compound, symmetry, system, method, result, observed
Ti₄GeSi₇, C2, [001] axis strained uniaxially by +2.4%, GGA-PBEsol, DOS within ~0.4 eV of E_F 0.392 states/eV per atom, -
Pt₃PdSi₂, Amm2, "+2% biaxial strain parallel to (010), zero out-of-plane strain", WC, DOS within ~0.4 eV of E_F 0.196 states/eV per atom, -
Y₂CoAl₈, P4/mmm, under 15 GPa pressure, WC, DOS within ~0.4 eV of E_F 0.289 states/eV per atom, -
1T'-MoTe₂, -, "+1% [010] uniaxial strain, lateral dimensions fixed", LDA, DOS within ~0.4 eV of E_F 0.364 states/eV per atom, -
AgCuAs2S2, Pmc21, +1.6% uniaxial strain along [100], GGA-PBEsol, DOS within ~0.4 eV of E_F 0.130 states/eV per atom; strain energy 0.796 meV/atom; longitudinal stress in uniaxial tension (+) or compression (−) 0.710 GPa, -
Ge₄Si₅C₅, Cm, [100] axis strained uniaxially by -3.6%, r²SCAN, DOS within ~0.4 eV of E_F 0.088 states/eV per atom; strain energy 13.07 meV/atom; longitudinal stress in uniaxial tension (+) or compression (−) -8.028 GPa, -
VSeTe, P3m1, -, PBE+D3(BJ), DOS within ~0.4 eV of E_F 0.588 states/eV per atom; spin polarization ratio near the Fermi energy -21.45 %; largest on-site spin moment 0.854 μB, -
CsCl-type MnHg, Pm3̄m, "+3% biaxial strain parallel to (111), zero out-of-plane strain", GGA-PBE, DOS within ~0.4 eV of E_F 0.634 states/eV per atom; largest on-site spin moment 3.915 μB; mean biaxial stress (tension positive) 4.655 GPa, "unstrained MnHg (Pm-3m): ordered moment 3.7 μB (powder, for Mn, neutron diffraction)"